{"compound": "threefold vacancy beside Mg in HfO2 at Δμ(O) = −3 eV", "method": "r2SCAN (Freysoldt)", "trap depth Et for the first electron [eV]": 1.05, "effective correlation energy U [eV]": 0.739, "binding energy E_bind [eV]": 1.77}